Crystal; System; Method; Remark; 0 K thermochemical threshold energy [eV]
dissociative (e,2e) ionization of gas-phase Rh(SiH3)(CO)2 to CO⁺ and neutral Rh(SiH3)(CO); -; B2GP-PLYP-D3(BJ)//ωB97X-D3(BJ); not checked against measurements; 15.61
gas-phase dissociative ionization e⁻ + SiMe2Et → SiMeEt + CH3⁺ + 2 e⁻; -; PBE0-D3(BJ)//ωB97X-D3(BJ); not checked against measurements; 12.81
Cl⁻ + Ti(OH)⁺ ion-pair channel of gas-phase TiCl(OH) under electron impact; -; B2GP-PLYP-D3(BJ)//ωB97X-D3(BJ); not checked against measurements; 8.18
gas-phase electron-impact dissociative ionization TaOF + e⁻ → O⁺ + TaF + 2e⁻; -; CCSD(T)//ωB97X-D3(BJ); "not checked against measurements; spin-contaminated"; 21.33
gas-phase dissociative ionization e⁻ + PbMe4 → PbMe3 + CH3⁺ + 2 e⁻; -; CCSD(T)//ωB97X-D3(BJ); not checked against measurements; 12.28
the gas-phase dissociative electron attachment e⁻ + nHexNH2 → CH3CH2CH2CH2CH2CH2NH⁻ + H; parent molecule: hexylamine; PBE0-D3(BJ)//ωB97X-D3(BJ); not checked against measurements; 3.52
gas-phase dissociative electron attachment e⁻ + GaMe2(CH2SiMe3) → GaMe2⁻ + CH2SiMe3; -; r2SCAN-D4//ωB97X-D3(BJ); not checked against measurements; 2.18
gas-phase dissociative ionization e⁻ + SiMe(NC4H8) → SiMe⁺ + NC4H8 + 2 e⁻; ligand: pyrrolidino; B2GP-PLYP-D3(BJ)//ωB97X-D3(BJ); not checked against measurements; 10.95
gas-phase dissociative ionization e⁻ + InHMeCl → InHCl + CH3⁺ + 2 e⁻; -; CCSD(T)//ωB97X-D3(BJ); not checked against measurements; 12.51
the gas-phase ion-pair formation e⁻ + SiHI2 → SiI2⁺ + H⁻ + e⁻; -; B2GP-PLYP-D3(BJ)//ωB97X-D3(BJ); not checked against measurements; 10.16
the gas-phase dissociative electron attachment e⁻ + HCS → CH⁻ + S; -; r2SCAN-D4//ωB97X-D3(BJ); not checked against measurements; 4.77
gas-phase dissociative electron attachment e⁻ + Ni(CNMe) → Ni + CNMe⁻ (as loosely held pieces); CNMe: methyl isocyanide; r2SCAN-D4//ωB97X-D3(BJ); "not checked against measurements; the double hybrid and the other functionals disagree; an electronic state is unsure"; 2.02
dissociative attachment process e + TeCl3 → Cl⁻ + TeCl2 in the gas phase; -; PBE0-D3(BJ)//ωB97X-D3(BJ); not checked against measurements; -1.76
dissociative attachment process e + FeCl2(CO) → Cl⁻ + FeCl(CO) in the gas phase; -; r2SCAN-D4//ωB97X-D3(BJ); not checked against measurements; -0.21
dissociative attachment process e + C2HCl3 → Cl⁻ + CHClCCl in the gas phase; parent molecule: trichloroethylene; CCSD(T)//ωB97X-D3(BJ); not checked against measurements; 0.26
the gas-phase dissociative ionization e⁻ + SeH(SiH3) → Se(SiH3) + H⁺ + 2 e⁻; -; ωB97M-V//ωB97X-D3(BJ); not checked against measurements; 16.67
the gas-phase dissociative ionization e⁻ + PtF6 → PtF5 + F⁺ + 2 e⁻; -; PBE0-D3(BJ)//ωB97X-D3(BJ); not checked against measurements; 19.61
F⁻ + SiF2(NCO)⁺ ion-pair channel of gas-phase SiF3(NCO) under electron impact; -; B2GP-PLYP-D3(BJ)//ωB97X-D3(BJ); not checked against measurements; 11.83
gas-phase electron-impact dissociative ionization VCl3I + e⁻ → Cl⁺ + VCl2I + 2e⁻; -; PBE0-D3(BJ)//ωB97X-D3(BJ); not checked against measurements; 16.04
the gas-phase dissociative electron attachment e⁻ + Mg(thd) → Mg + thd⁻; thd: 2,2,6,6-tetramethyl-3,5-heptanedionato; PBE0-D3(BJ)//ωB97X-D3(BJ); not checked against measurements; 0.66
gas-phase dissociative ionization e⁻ + Cu(acac)(SMe2) → Cu(SMe2)⁺ + acac + 2 e⁻; acac: acetylacetonato; r2SCAN-D4//ωB97X-D3(BJ); not checked against measurements; 10.09
the gas-phase ion-pair formation e⁻ + Al(C5Me5)Me2 → AlMe2⁺ + C5Me5⁻ + e⁻; -; PBE0-D3(BJ)//ωB97X-D3(BJ); not checked against measurements; 8.14
gas-phase electron-impact dissociative ionization CH3Br + e⁻ → H⁺ + CH2Br + 2e⁻; -; B2GP-PLYP-D3(BJ)//ωB97X-D3(BJ); this method's mean absolute error is over its lab check's limit; 17.76
reaction SOCl(g) + e⁻ → SCl⁺(g) + O(g) + 2e⁻; -; ωB97M-V//ωB97X-D3(BJ); not checked against measurements; 14.35